Computed values

r2SCAN+rVV10+SOC run on trigonal ordered In0.5Al0.5P0.5As0.5 (space group P3m1, no. 156) finished: theoretical smallest direct gap = 1.267 eV